Simulation summary

Compound, Functional, Θ_CO [ML]
"Pt/Rh/Pt(111) at −1.3% strain, 150 °C", RPBE energies in a Boltzmann average over cells with 0 to 3 CO, 0.25